Task: estimate the DFT (PBE) result for GaSbSe3 in Cc.
Answer: hole mass (harmonic mean over directions) 1.188 m_e

Q: What does rVV10 give for a freestanding sheet of Bi1 Sb1 Sn1 Te4 (bilayer, 0° twist, Te atop Bi)?
A: The binding energy of the two layers is 0.368 J/m².